r2SCAN meta-GGA gives V_O + H near the interface of m-HfO2(001) on amorphous SiO2 (0.8 Å into the monoclinic HfO2 from interface 2) (remark: one site in one model; the same calculation in HSE06 missed its lab check) a trap level E_t(+1/0) above E_V of monoclinic HfO2 of 4.12 eV.